DFT results

compound, symmetry, method, magnetic moment per atom [μB per atom]
FeTe2, "P6_3/mmc, hexagonal", rev-vdW-DF2, 0.5